DFT results

monoclinic HfO2 (P21/c), In on Hf's site next to Nb on Hf's site, net spin 1 μB at charge -1 and 2 μB at charge -2, in a metastable form at charge -1 | HSE06 (remark: the pair isn't bound at some charges) | transition level above valence band (-1/-2): 4.77 eV | transition level below conduction band (-1/-2): 0.95 eV
a Si vacancy with added 4 H near the interface of pseudomorphic Si0.75Ge0.25 on Si(001), 3.4 Å into the Si from interface 1 | HISS (remark: one site in one model; not checked against measurements) | binding energy (positive if bound) relative to 4 free H atoms (Fermi level at the VBM of Si0.75Ge0.25): 12.78 eV | binding energy (positive if bound) relative to 4 free H atoms (Fermi level at the CBM of Si0.75Ge0.25): 12.18 eV
Ge(100)-(2×1), with one Cl on each dimer atom, etch step (*Ge)2(*GeCl)GeCl + HF(g) → (*Ge)2GeClF + *GeHCl (HF breaking the Ge-Ge dimer bond), 1.28 nm² cell | transition-state theory on r2SCAN+rVV10 (remark: this method missed its lab check on barriers) | log10 of the rate constant of crossing the barrier in s⁻¹ (from the adsorbed state, 25 °C): -12.7 | log10 of the rate constant of crossing the barrier in s⁻¹ (from the adsorbed state, 250 °C): -1.9 | log10 of the rate constant of crossing the barrier in s⁻¹ (from the adsorbed state, 600 °C): 3.9
amorphous gallium zinc oxide with an atomic Ga:Zn ratio of 1:2, Zn atom (bonded to 4 O; 3.27 Å from the defect) at an O vacancy holding two H (charge 0; as two H on metals; the missing O was bonded to 1 Ga and 3 Zn; nearest metals Ga at 1.8 Å, Zn at 2.1 Å, Zn at 2.2 Å, Zn at 3.1 Å and Zn at 3.2 Å) | LAK on r2SCAN geometries (remark: such values missed their lab check; a learned potential made the glass; includes a lasting rearrangement of the glass) | quadrupole coupling C_Q of ⁶⁷Zn: -19.1 MHz
wurtzite aluminium nitride (P6_3mc, no. 186), Hf–Zn complex (Hf_{Al}–Zn_{Al}), charge -1, spin 1/2, about Cs symmetry, nucleus: N with 4 Al at 1.87 to 1.90 Å, 3.66 Å from the atom with the most spin, mean of 2 alike | PBEsol on HSE06 geometries (remark: the sign means little, as η is near 1) | quadrupole coupling eQVzz/h of ¹⁴N: -0.09 MHz
4H-SiC(0001) with a monolayer of H (one on each outermost Si atom), etch step (*C)3Si• + Cl2(g) → (*C)3SiCl + Cl(g) (the dangling bond taking Cl from Cl2), 0.98 nm² cell | rev-vdW-DF2//r2SCAN+rVV10 (remark: not checked against measurements; on the hexagonally stacked one of this polytype's two terraces) | desorption energy of the gaseous product: 0.39 eV
hafnium zirconate (Pc, no. 7), Sc–H complex (Sc_{Hf}–H_{i}), polar orthorhombic phase, Hf and Zr in alternate (001) planes, charge +1, spin 1/2, about C1 symmetry, nucleus: O with 1 Hf at 2.03 Å, 1 Sc at 2.11 Å and 1 Zr at 2.16 Å, 2.65 Å from the atom with the most spin | HSE06 | principal ¹⁷O hyperfine value (smallest in size): 0.30 MHz | principal ¹⁷O hyperfine value (middle in size): 0.54 MHz | principal ¹⁷O hyperfine value (largest in size): -27.7 MHz | core-polarization part of the isotropic ¹⁷O hyperfine coupling: 7.79 MHz
adsorbate-free Mo(110), band of the antisymmetric deformation of CH3 bonded to N (2 modes per cell) at the reacting site after the step NMe2* → NMe* + CH3* (earlier: NMe2 is adsorbed alone), 1.1 nm² cell | rev-vdW-DF2 (remark: not checked against measurements; the product may have lower forms) | infrared intensity (per cell, field normal to the surface): 0.0 km/mol